Computed values

PbCa4S5 (C2/m)
functional: hybrid DFT (HSE06)
theoretical minimum direct band gap: 3.57 eV
theoretical band gap including spin-orbit coupling: 3.24 eV
theoretical smallest direct gap including spin–orbit coupling (SOC): 3.32 eV